Relaxed structures from a DFT study of S at the Σ5 (210)[001] symmetric tilt grain boundary in bcc W

They can include metastable forms and reference structures, such as a clean host or a free molecule. Learned potentials proposed many of the starting structures, and made any amorphous part.

A periodic cell (1 S and 145 W atoms), relaxed in r2SCAN with the first 21 atoms held:
146
Lattice="12.676 0 0 0 7.0861 0 0 0 26.4684" pbc="T T T"
W 3.169 1.642 0
W 10.769 1.749 0.143
W 0.669 1.755 0.319
W 5.544 4.136 1.034
W 2.366 4.169 1.057
W 8.754 4.179 1.052
W 11.907 4.211 1.064
W 7.132 6.47 1.429
W 4.016 6.428 1.463
W 10.299 6.393 1.517
W 0.834 6.362 1.565
W 5.504 6.362 24.903
W 2.322 6.428 25.006
W 8.715 6.393 24.951
W 11.882 6.47 25.039
W 0.794 4.136 25.435
W 3.972 4.169 25.412
W 7.107 4.211 25.404
W 10.26 4.179 25.416
W 5.669 1.755 26.15
W 8.245 1.749 26.325
W 5.586 1.446 2.298
W 8.808 1.417 2.399
W 2.407 1.398 2.486
W 11.924 1.384 2.526
W 0.827 3.532 3.14
W 3.995 3.548 3.11
W 10.361 3.547 3.125
W 7.185 3.555 3.101
W 5.61 5.707 3.712
W 2.437 5.684 3.768
W 8.773 5.696 3.751
W 11.94 5.679 3.786
W 0.855 0.696 4.532
W 4.036 0.702 4.488
W 7.191 0.71 4.467
W 10.354 0.7 4.517
W 2.45 2.841 5.241
W 5.618 2.845 5.195
W 8.785 2.842 5.22
W 11.953 2.843 5.261
W 0.871 4.969 5.917
W 4.044 4.971 5.89
W 7.207 4.976 5.891
W 10.373 4.972 5.911
W 2.471 0.001 6.631
W 5.634 0.011 6.597
W 8.795 0.004 6.623
W 11.966 7.083 6.649
W 4.055 2.124 7.338
W 7.219 2.122 7.332
W 0.886 2.116 7.355
W 10.386 2.119 7.352
W 2.484 4.256 8.025
W 5.648 4.26 8.002
W 8.812 4.259 8.018
W 11.985 4.251 8.043
W 4.069 6.392 8.741
W 7.238 6.392 8.748
W 0.897 6.383 8.766
W 10.404 6.384 8.775
W 2.486 1.399 9.485
W 5.652 1.413 9.471
W 8.815 1.411 9.475
W 12.001 1.393 9.496
W 0.921 3.535 10.128
W 10.404 3.545 10.133
W 4.08 3.556 10.12
W 7.228 3.572 10.114
W 2.553 5.688 10.848
W 5.688 5.708 10.813
W 8.865 5.673 10.817
W 12.113 5.654 10.895
W 4.023 0.689 11.732
W 10.446 0.705 11.71
W 7.201 0.76 11.657
W 0.881 0.66 11.777
W 2.46 2.913 12.174
W 5.608 2.886 12.17
W 8.76 2.869 12.169
W 11.956 2.941 12.19
W 7.292 5.252 12.988
W 4.498 5.319 13.146
S 9.496 6.233 13.235
W 1.789 5.314 13.305
W 11.685 5.231 13.477
W 10.252 2.85 14.302
W 0.728 2.877 14.3
W 3.88 2.914 14.293
W 7.066 2.949 14.276
W 5.457 0.648 14.679
W 2.317 0.681 14.728
W 8.558 0.701 14.763
W 11.809 0.748 14.809
W 6.896 5.645 15.578
W 3.778 5.678 15.616
W 0.641 5.698 15.65
W 10.14 5.664 15.656
W 2.254 3.546 16.348
W 5.415 3.527 16.341
W 8.609 3.536 16.341
W 11.78 3.562 16.356
W 0.682 1.402 16.995
W 3.846 1.389 16.98
W 7.007 1.386 16.972
W 10.196 1.403 16.998
W 2.267 6.384 17.726
W 5.438 6.375 17.702
W 8.607 6.378 17.694
W 11.773 6.384 17.719
W 3.851 4.249 18.443
W 7.027 4.244 18.428
W 0.688 4.252 18.465
W 10.2 4.252 18.452
W 2.281 2.118 19.13
W 5.448 2.111 19.114
W 8.625 2.114 19.119
W 11.793 2.116 19.138
W 3.865 7.082 19.836
W 7.045 7.077 19.82
W 10.217 7.084 19.847
W 0.702 0.005 19.87
W 2.293 4.968 20.577
W 5.465 4.965 20.552
W 8.639 4.969 20.559
W 11.806 4.971 20.578
W 3.886 2.836 21.228
W 7.058 2.837 21.208
W 10.228 2.837 21.249
W 0.719 2.841 21.273
W 5.48 0.692 21.936
W 2.3 0.7 21.979
W 8.657 0.696 21.952
W 11.821 0.706 22
W 3.901 5.682 22.7
W 7.073 5.675 22.683
W 10.242 5.692 22.718
W 0.729 5.704 22.756
W 5.512 3.53 23.329
W 8.652 3.544 23.343
W 2.342 3.545 23.36
W 11.829 3.552 23.368
W 7.09 1.38 23.944
W 3.931 1.397 23.983
W 10.207 1.414 24.069
W 0.751 1.445 24.17

A periodic cell (1 S and 145 W atoms), relaxed in r2SCAN with the first 21 atoms held:
146
Lattice="12.676 0 0 0 7.0861 0 0 0 26.4684" pbc="T T T"
W 3.169 1.642 0
W 10.769 1.749 0.143
W 0.669 1.755 0.319
W 5.544 4.136 1.034
W 2.366 4.169 1.057
W 8.754 4.179 1.052
W 11.907 4.211 1.064
W 7.132 6.47 1.429
W 4.016 6.428 1.463
W 10.299 6.393 1.517
W 0.834 6.362 1.565
W 5.504 6.362 24.903
W 2.322 6.428 25.006
W 8.715 6.393 24.951
W 11.882 6.47 25.039
W 0.794 4.136 25.435
W 3.972 4.169 25.412
W 7.107 4.211 25.404
W 10.26 4.179 25.416
W 5.669 1.755 26.15
W 8.245 1.749 26.325
W 5.537 1.443 2.303
W 8.76 1.416 2.395
W 2.362 1.393 2.489
W 11.881 1.379 2.522
W 0.774 3.529 3.139
W 3.941 3.545 3.111
W 10.308 3.542 3.123
W 7.129 3.551 3.1
W 5.527 5.701 3.717
W 8.69 5.694 3.745
W 2.359 5.677 3.771
W 11.863 5.676 3.785
W 0.766 0.691 4.533
W 3.944 0.696 4.493
W 7.098 0.705 4.466
W 10.263 0.696 4.513
W 2.341 2.833 5.244
W 5.51 2.837 5.2
W 8.676 2.838 5.212
W 11.844 2.836 5.258
W 0.747 4.963 5.917
W 3.918 4.964 5.898
W 7.08 4.97 5.889
W 10.248 4.967 5.901
W 8.65 0.002 6.612
W 2.328 7.075 6.639
W 5.489 7.084 6.605
W 11.824 7.079 6.643
W 3.899 2.111 7.341
W 7.064 2.115 7.33
W 10.231 2.116 7.347
W 0.727 2.108 7.355
W 2.302 4.241 8.033
W 5.469 4.249 8.008
W 8.634 4.25 8.01
W 11.802 4.246 8.034
W 7.039 6.383 8.747
W 10.213 6.382 8.749
W 0.712 6.372 8.766
W 3.878 6.374 8.766
W 2.278 1.382 9.493
W 5.462 1.399 9.464
W 8.624 1.399 9.479
W 11.792 1.385 9.497
W 0.683 3.522 10.127
W 3.874 3.532 10.122
W 10.194 3.542 10.124
W 7.041 3.558 10.112
W 5.403 5.662 10.806
W 8.578 5.693 10.818
W 2.164 5.639 10.887
W 11.719 5.674 10.855
W 3.819 0.697 11.702
W 7.07 0.743 11.66
W 10.255 0.678 11.749
W 0.719 0.643 11.789
W 5.504 2.838 12.164
W 8.658 2.879 12.171
W 11.814 2.923 12.181
W 2.324 2.953 12.194
W 6.922 5.221 12.99
W 9.697 5.328 13.171
S 4.731 6.217 13.231
W 12.391 5.34 13.336
W 2.51 5.262 13.487
W 0.844 2.894 14.295
W 3.996 2.87 14.295
W 7.198 2.934 14.278
W 10.374 2.92 14.294
W 8.79 0.662 14.699
W 11.929 0.696 14.744
W 5.677 0.7 14.75
W 2.431 0.764 14.805
W 4.089 5.675 15.649
W 7.341 5.653 15.575
W 10.452 5.69 15.631
W 0.911 5.708 15.663
W 5.633 3.546 16.33
W 8.826 3.536 16.343
W 2.453 3.572 16.352
W 11.98 3.559 16.353
W 0.871 1.415 16.997
W 4.039 1.412 16.987
W 7.226 1.394 16.974
W 10.385 1.401 16.99
W 2.458 6.394 17.716
W 5.627 6.385 17.688
W 8.796 6.384 17.709
W 11.963 6.393 17.735
W 4.032 4.26 18.44
W 7.207 4.252 18.427
W 0.864 4.26 18.467
W 10.378 4.258 18.455
W 2.433 2.122 19.13
W 5.607 2.119 19.11
W 8.782 2.12 19.12
W 11.945 2.126 19.136
W 4.011 0.002 19.831
W 7.189 7.084 19.822
W 0.841 0.011 19.87
W 10.361 0.006 19.854
W 5.59 4.971 20.547
W 2.418 4.975 20.57
W 8.763 4.972 20.563
W 11.93 4.973 20.587
W 3.994 2.841 21.225
W 7.168 2.843 21.208
W 0.824 2.846 21.273
W 10.335 2.843 21.253
W 5.571 0.696 21.934
W 2.39 0.704 21.978
W 8.749 0.701 21.956
W 11.911 0.709 22.001
W 3.98 5.684 22.696
W 7.152 5.68 22.684
W 10.323 5.697 22.725
W 0.811 5.706 22.754
W 5.565 3.534 23.328
W 8.705 3.546 23.343
W 2.397 3.55 23.358
W 11.883 3.551 23.37
W 7.132 1.385 23.944
W 3.977 1.398 23.98
W 10.251 1.417 24.074
W 0.8 1.445 24.168

A periodic cell (1 S and 145 W atoms), relaxed in r2SCAN with the first 21 atoms held:
146
Lattice="12.676 0 0 0 7.0861 0 0 0 26.4684" pbc="T T T"
W 3.169 1.642 0
W 10.769 1.749 0.143
W 0.669 1.755 0.319
W 5.544 4.136 1.034
W 2.366 4.169 1.057
W 8.754 4.179 1.052
W 11.907 4.211 1.064
W 7.132 6.47 1.429
W 4.016 6.428 1.463
W 10.299 6.393 1.517
W 0.834 6.362 1.565
W 5.504 6.362 24.903
W 2.322 6.428 25.006
W 8.715 6.393 24.951
W 11.882 6.47 25.039
W 0.794 4.136 25.435
W 3.972 4.169 25.412
W 7.107 4.211 25.404
W 10.26 4.179 25.416
W 5.669 1.755 26.15
W 8.245 1.749 26.325
W 5.562 1.425 2.302
W 8.786 1.395 2.398
W 2.386 1.374 2.489
W 11.905 1.359 2.525
W 0.802 3.502 3.139
W 3.969 3.517 3.106
W 7.16 3.521 3.093
W 10.339 3.515 3.122
W 5.572 5.667 3.717
W 2.4 5.644 3.777
W 11.906 5.641 3.794
W 8.738 5.658 3.753
W 0.814 0.649 4.537
W 3.993 0.654 4.489
W 7.149 0.659 4.467
W 10.315 0.652 4.516
W 2.399 2.783 5.247
W 5.568 2.786 5.196
W 8.736 2.784 5.217
W 11.905 2.786 5.266
W 0.814 4.912 5.923
W 3.984 4.909 5.894
W 7.151 4.908 5.887
W 10.32 4.912 5.909
W 2.401 7.018 6.646
W 5.567 7.021 6.602
W 8.732 7.019 6.622
W 11.905 7.018 6.662
W 3.983 2.041 7.338
W 7.149 2.034 7.334
W 0.812 2.044 7.361
W 10.317 2.042 7.352
W 2.4 4.17 8.031
W 5.565 4.163 7.994
W 8.734 4.165 8.005
W 11.903 4.171 8.046
W 3.977 6.303 8.75
W 7.148 6.298 8.727
W 0.812 6.3 8.786
W 10.322 6.302 8.771
W 2.392 1.299 9.52
W 5.564 1.281 9.485
W 8.728 1.281 9.496
W 11.903 1.298 9.54
W 3.984 3.44 10.098
W 7.143 3.402 10.083
W 10.309 3.445 10.111
W 0.813 3.46 10.119
W 5.585 5.593 10.78
W 8.697 5.594 10.791
W 2.453 5.568 10.89
W 11.89 5.567 10.927
W 0.8 0.557 11.813
W 3.955 0.585 11.777
W 10.322 0.571 11.798
W 7.138 0.616 11.921
W 5.527 2.751 12.149
W 8.741 2.753 12.152
W 2.384 2.9 12.179
W 11.887 2.916 12.187
S 7.11 4.686 12.457
W 4.875 5.409 13.337
W 9.283 5.405 13.378
W 2.19 5.367 13.457
W 11.95 5.367 13.505
W 0.777 2.957 14.282
W 3.906 2.983 14.275
W 7.12 3.016 14.277
W 10.327 2.98 14.282
W 5.528 0.799 14.711
W 8.697 0.804 14.715
W 2.363 0.786 14.767
W 11.87 0.8 14.791
W 7.105 5.825 15.463
W 0.771 5.791 15.71
W 3.895 5.788 15.68
W 10.318 5.795 15.704
W 2.34 3.643 16.348
W 5.517 3.675 16.289
W 8.707 3.677 16.295
W 11.878 3.647 16.356
W 7.11 1.511 16.939
W 0.771 1.497 17.013
W 3.941 1.499 16.978
W 10.278 1.502 16.988
W 2.354 6.473 17.743
W 5.544 6.482 17.67
W 8.678 6.483 17.677
W 11.868 6.473 17.753
W 3.941 4.335 18.443
W 7.11 4.348 18.391
W 0.77 4.327 18.485
W 10.277 4.335 18.457
W 2.354 2.193 19.132
W 5.525 2.203 19.088
W 8.693 2.204 19.096
W 11.86 2.195 19.14
W 3.94 0.07 19.832
W 7.112 0.072 19.803
W 10.277 0.073 19.849
W 0.767 0.072 19.883
W 5.527 5.034 20.539
W 8.692 5.037 20.55
W 2.355 5.031 20.578
W 11.861 5.032 20.589
W 3.941 2.894 21.224
W 7.109 2.901 21.195
W 10.274 2.895 21.248
W 0.767 2.894 21.277
W 5.525 0.747 21.924
W 8.697 0.751 21.944
W 2.344 0.748 21.981
W 11.86 0.754 22.003
W 3.942 5.722 22.699
W 7.109 5.719 22.679
W 10.275 5.732 22.721
W 0.767 5.741 22.763
W 5.538 3.564 23.322
W 8.675 3.579 23.335
W 2.368 3.579 23.354
W 11.852 3.583 23.365
W 7.108 1.409 23.939
W 3.954 1.422 23.979
W 10.222 1.438 24.069
W 0.772 1.465 24.17

A periodic cell (1 S and 146 W atoms), relaxed in r2SCAN with the first 21 atoms held:
147
Lattice="12.676 0 0 0 7.0861 0 0 0 26.4684" pbc="T T T"
W 3.169 1.642 0
W 10.769 1.749 0.143
W 0.669 1.755 0.319
W 5.544 4.136 1.034
W 2.366 4.169 1.057
W 8.754 4.179 1.052
W 11.907 4.211 1.064
W 7.132 6.47 1.429
W 4.016 6.428 1.463
W 10.299 6.393 1.517
W 0.834 6.362 1.565
W 5.504 6.362 24.903
W 2.322 6.428 25.006
W 8.715 6.393 24.951
W 11.882 6.47 25.039
W 0.794 4.136 25.435
W 3.972 4.169 25.412
W 7.107 4.211 25.404
W 10.26 4.179 25.416
W 5.669 1.755 26.15
W 8.245 1.749 26.325
W 5.56 1.451 2.288
W 8.788 1.423 2.387
W 2.384 1.404 2.478
W 11.903 1.388 2.512
W 0.8 3.542 3.127
W 3.967 3.556 3.093
W 7.159 3.56 3.08
W 10.338 3.555 3.11
W 2.398 5.696 3.748
W 5.57 5.716 3.69
W 8.736 5.708 3.724
W 11.904 5.693 3.77
W 7.149 0.725 4.44
W 0.812 0.713 4.513
W 3.993 0.718 4.465
W 10.314 0.717 4.493
W 2.397 2.861 5.217
W 5.567 2.862 5.163
W 8.735 2.863 5.188
W 11.903 2.862 5.237
W 7.148 4.996 5.846
W 0.813 4.994 5.891
W 3.984 4.992 5.858
W 10.316 4.996 5.877
W 2.401 0.025 6.594
W 5.567 0.033 6.554
W 8.729 0.031 6.572
W 11.901 0.021 6.624
W 0.817 2.151 7.317
W 3.987 2.152 7.3
W 7.142 2.155 7.288
W 10.309 2.153 7.307
W 5.564 4.282 7.945
W 2.404 4.29 7.992
W 8.724 4.292 7.967
W 11.902 4.284 8.018
W 0.805 6.416 8.735
W 3.983 6.423 8.687
W 7.141 6.427 8.672
W 10.325 6.418 8.716
W 2.422 1.448 9.416
W 11.899 1.436 9.434
W 5.564 1.453 9.424
W 8.701 1.459 9.396
W 0.828 3.583 10.098
W 4.001 3.588 10.09
W 7.124 3.599 10.08
W 10.288 3.588 10.085
W 5.556 5.747 10.688
W 8.697 5.733 10.738
W 2.446 5.719 10.802
W 11.901 5.619 10.874
W 10.207 0.782 11.539
W 0.924 0.769 11.564
W 3.984 0.736 11.687
W 7.136 0.762 11.657
W 11.876 2.956 12.13
W 5.563 2.939 12.172
W 2.431 2.957 12.164
W 8.686 2.973 12.162
W 6.948 5.399 12.938
S 11.884 6.989 12.858
W 4.353 5.399 13.059
W 9.423 5.417 13.24
W 1.853 5.36 13.338
W 11.94 4.899 13.848
W 0.796 2.781 14.328
W 10.295 2.802 14.323
W 3.93 2.937 14.288
W 7.142 2.959 14.278
W 5.549 0.599 14.672
W 8.654 0.62 14.744
W 2.42 0.638 14.781
W 11.873 0.679 15.061
W 3.902 5.635 15.635
W 7.125 5.618 15.564
W 10.266 5.64 15.781
W 0.805 5.651 15.809
W 5.525 3.509 16.344
W 2.347 3.498 16.381
W 8.713 3.497 16.367
W 11.873 3.487 16.456
W 3.948 1.362 16.986
W 7.106 1.356 16.958
W 0.787 1.366 17.093
W 10.27 1.362 17.08
W 5.528 6.351 17.711
W 8.677 6.349 17.758
W 11.866 6.339 17.844
W 2.377 6.351 17.783
W 7.105 4.218 18.445
W 0.78 4.211 18.531
W 3.948 4.22 18.466
W 10.277 4.212 18.514
W 5.526 2.09 19.125
W 2.369 2.092 19.171
W 8.684 2.092 19.156
W 11.866 2.085 19.21
W 7.105 7.057 19.837
W 0.777 7.061 19.924
W 3.946 7.059 19.857
W 10.277 7.059 19.904
W 2.362 4.945 20.611
W 5.525 4.944 20.568
W 8.691 4.947 20.594
W 11.866 4.942 20.636
W 3.944 2.817 21.247
W 7.105 2.818 21.226
W 0.775 2.818 21.312
W 10.273 2.816 21.289
W 5.525 0.677 21.949
W 2.349 0.682 22.006
W 8.696 0.68 21.979
W 11.864 0.686 22.037
W 3.943 5.668 22.713
W 7.108 5.662 22.695
W 10.276 5.677 22.747
W 0.772 5.688 22.781
W 5.538 3.518 23.341
W 2.373 3.532 23.38
W 8.673 3.531 23.361
W 11.854 3.533 23.396
W 3.957 1.387 23.992
W 7.108 1.37 23.956
W 10.225 1.404 24.085
W 0.779 1.435 24.181

A periodic cell (1 S and 146 W atoms), relaxed in r2SCAN with the first 21 atoms held:
147
Lattice="12.676 0 0 0 7.0861 0 0 0 26.4684" pbc="T T T"
W 3.169 1.642 0
W 10.769 1.749 0.143
W 0.669 1.755 0.319
W 5.544 4.136 1.034
W 2.366 4.169 1.057
W 8.754 4.179 1.052
W 11.907 4.211 1.064
W 7.132 6.47 1.429
W 4.016 6.428 1.463
W 10.299 6.393 1.517
W 0.834 6.362 1.565
W 5.504 6.362 24.903
W 2.322 6.428 25.006
W 8.715 6.393 24.951
W 11.882 6.47 25.039
W 0.794 4.136 25.435
W 3.972 4.169 25.412
W 7.107 4.211 25.404
W 10.26 4.179 25.416
W 5.669 1.755 26.15
W 8.245 1.749 26.325
W 5.563 1.438 2.289
W 8.788 1.412 2.389
W 2.382 1.39 2.475
W 11.901 1.375 2.514
W 0.797 3.525 3.126
W 3.966 3.538 3.09
W 7.16 3.543 3.082
W 10.336 3.538 3.114
W 2.394 5.674 3.749
W 5.571 5.696 3.691
W 8.735 5.688 3.734
W 11.898 5.671 3.775
W 7.151 0.7 4.444
W 0.805 0.687 4.513
W 3.991 0.69 4.461
W 10.309 0.692 4.503
W 2.39 2.828 5.211
W 5.569 2.83 5.163
W 8.736 2.831 5.2
W 11.894 2.831 5.245
W 0.802 4.959 5.89
W 3.981 4.955 5.851
W 7.152 4.96 5.853
W 10.311 4.96 5.891
W 2.389 7.072 6.589
W 5.571 7.077 6.552
W 8.731 7.078 6.597
W 11.886 7.072 6.633
W 0.793 2.108 7.326
W 3.977 2.102 7.28
W 7.154 2.111 7.297
W 10.308 2.108 7.338
W 5.564 4.231 7.947
W 2.387 4.232 7.976
W 8.728 4.24 7.991
W 11.887 4.238 8.025
W 0.785 6.37 8.724
W 3.975 6.362 8.65
W 7.155 6.373 8.688
W 10.308 6.37 8.75
W 2.376 1.383 9.413
W 5.567 1.389 9.393
W 8.727 1.386 9.47
W 11.885 1.376 9.506
W 3.977 3.519 10.041
W 0.814 3.524 10.111
W 7.122 3.528 10.084
W 10.3 3.53 10.115
W 2.388 5.671 10.716
W 5.563 5.685 10.682
W 8.68 5.662 10.818
W 11.894 5.64 10.904
W 3.97 0.711 11.457
W 0.746 0.638 11.742
W 7.193 0.672 11.69
W 10.319 0.619 11.784
W 2.378 2.837 12.148
W 5.575 2.834 12.139
W 8.705 2.957 12.166
W 11.894 2.966 12.181
W 4.04 4.96 12.732
W 6.652 5.378 13.099
W 1.503 5.37 13.205
W 9.141 5.417 13.387
W 11.713 5.388 13.53
S 3.966 0.096 13.741
W 3.949 2.829 14.322
W 0.733 2.949 14.303
W 10.31 2.942 14.288
W 7.201 2.972 14.286
W 8.765 0.719 14.756
W 11.826 0.742 14.807
W 2.073 0.716 14.897
W 5.879 0.714 14.864
W 3.943 5.61 15.547
W 0.731 5.688 15.727
W 7.217 5.674 15.657
W 10.295 5.72 15.784
W 5.56 3.551 16.338
W 2.348 3.549 16.355
W 8.746 3.564 16.38
W 11.858 3.575 16.394
W 3.952 1.398 17.001
W 0.75 1.438 17.087
W 7.161 1.434 17.053
W 10.298 1.436 17.054
W 2.373 6.393 17.736
W 5.534 6.394 17.705
W 8.716 6.404 17.778
W 11.874 6.406 17.8
W 3.951 4.263 18.431
W 0.784 4.27 18.504
W 7.124 4.271 18.462
W 10.296 4.266 18.527
W 5.533 2.132 19.132
W 2.365 2.132 19.152
W 8.713 2.139 19.169
W 11.873 2.141 19.188
W 3.944 0.001 19.835
W 0.786 0.015 19.908
W 7.114 0.009 19.857
W 10.296 0.018 19.907
W 2.365 4.979 20.591
W 5.527 4.979 20.564
W 8.702 4.982 20.599
W 11.878 4.984 20.623
W 3.945 2.846 21.235
W 7.111 2.851 21.232
W 0.781 2.85 21.296
W 10.285 2.851 21.292
W 5.524 0.703 21.947
W 2.354 0.709 21.991
W 8.704 0.706 21.98
W 11.874 0.714 22.028
W 3.943 5.688 22.705
W 7.11 5.684 22.7
W 10.286 5.7 22.748
W 0.778 5.708 22.772
W 5.537 3.536 23.339
W 8.676 3.548 23.361
W 2.375 3.551 23.37
W 11.861 3.553 23.389
W 3.955 1.399 23.988
W 7.109 1.384 23.954
W 10.228 1.418 24.085
W 0.783 1.446 24.177

A periodic cell (1 S and 146 W atoms), relaxed in r2SCAN with the first 21 atoms held:
147
Lattice="12.676 0 0 0 7.0861 0 0 0 26.4684" pbc="T T T"
W 3.169 1.642 0
W 10.769 1.749 0.143
W 0.669 1.755 0.319
W 5.544 4.136 1.034
W 2.366 4.169 1.057
W 8.754 4.179 1.052
W 11.907 4.211 1.064
W 7.132 6.47 1.429
W 4.016 6.428 1.463
W 10.299 6.393 1.517
W 0.834 6.362 1.565
W 5.504 6.362 24.903
W 2.322 6.428 25.006
W 8.715 6.393 24.951
W 11.882 6.47 25.039
W 0.794 4.136 25.435
W 3.972 4.169 25.412
W 7.107 4.211 25.404
W 10.26 4.179 25.416
W 5.669 1.755 26.15
W 8.245 1.749 26.325
W 5.566 1.44 2.294
W 8.79 1.411 2.387
W 2.394 1.393 2.479
W 11.911 1.377 2.512
W 0.81 3.526 3.126
W 3.975 3.543 3.098
W 7.162 3.546 3.083
W 10.343 3.54 3.107
W 5.578 5.696 3.701
W 8.743 5.689 3.729
W 2.408 5.676 3.757
W 11.914 5.672 3.768
W 7.156 0.7 4.445
W 0.825 0.687 4.513
W 4.002 0.694 4.473
W 10.323 0.692 4.489
W 2.41 2.83 5.223
W 5.575 2.833 5.179
W 8.744 2.833 5.187
W 11.916 2.834 5.234
W 0.827 4.962 5.892
W 3.996 4.961 5.876
W 7.158 4.964 5.859
W 10.33 4.964 5.873
W 2.411 7.074 6.61
W 5.578 7.079 6.574
W 8.746 7.081 6.574
W 11.919 7.073 6.615
W 0.818 2.11 7.318
W 3.994 2.11 7.316
W 7.161 2.113 7.295
W 10.341 2.116 7.297
W 2.412 4.233 8
W 5.58 4.239 7.975
W 8.748 4.239 7.963
W 11.921 4.235 8.006
W 0.813 6.364 8.738
W 3.981 6.377 8.716
W 7.173 6.383 8.684
W 10.362 6.371 8.705
W 2.366 1.393 9.441
W 5.582 1.387 9.43
W 8.803 1.41 9.382
W 11.924 1.376 9.492
W 0.809 3.517 10.107
W 3.997 3.51 10.114
W 7.157 3.52 10.089
W 10.337 3.523 10.096
W 8.793 5.636 10.685
W 5.574 5.667 10.686
W 2.4 5.606 10.795
W 11.907 5.619 10.909
W 7.573 0.72 11.549
W 3.615 0.69 11.63
W 0.726 0.605 11.814
W 10.435 0.662 11.789
W 5.568 2.806 12.181
W 2.381 2.974 12.197
W 8.748 2.979 12.191
W 11.888 2.99 12.209
S 5.627 0.278 12.636
W 7.055 5.228 12.854
W 4.444 5.249 13.166
W 9.526 5.53 13.221
W 1.926 5.425 13.388
W 12.013 5.369 13.542
W 0.754 2.923 14.32
W 3.867 2.912 14.338
W 7.145 2.945 14.319
W 10.313 2.959 14.309
W 2.317 0.715 14.804
W 8.681 0.684 14.763
W 11.838 0.75 14.789
W 5.482 0.697 14.936
W 7.11 5.639 15.559
W 3.856 5.684 15.684
W 10.283 5.709 15.727
W 0.752 5.722 15.776
W 2.312 3.559 16.392
W 5.499 3.564 16.372
W 8.698 3.561 16.36
W 11.86 3.575 16.394
W 0.748 1.426 17.048
W 3.912 1.406 17.046
W 7.099 1.399 17.005
W 10.265 1.419 17.02
W 5.509 6.383 17.746
W 8.673 6.394 17.74
W 2.331 6.399 17.786
W 11.844 6.405 17.784
W 7.097 4.257 18.446
W 0.751 4.261 18.52
W 3.92 4.26 18.479
W 10.267 4.262 18.491
W 5.512 2.126 19.144
W 8.686 2.129 19.142
W 2.334 2.131 19.169
W 11.848 2.131 19.169
W 7.1 0.001 19.841
W 0.753 0.013 19.91
W 3.923 0.005 19.872
W 10.267 0.012 19.882
W 2.341 4.975 20.61
W 5.513 4.972 20.577
W 8.685 4.977 20.584
W 11.85 4.978 20.614
W 7.101 2.845 21.227
W 0.757 2.846 21.301
W 3.928 2.844 21.252
W 10.265 2.845 21.274
W 2.334 0.705 22.003
W 5.517 0.699 21.952
W 8.69 0.704 21.97
W 11.853 0.712 22.023
W 3.933 5.686 22.718
W 7.103 5.681 22.696
W 10.271 5.697 22.739
W 0.759 5.707 22.776
W 5.533 3.532 23.342
W 2.364 3.548 23.375
W 8.67 3.546 23.355
W 11.848 3.551 23.384
W 3.949 1.399 23.992
W 7.106 1.381 23.956
W 10.22 1.416 24.08
W 0.771 1.446 24.18
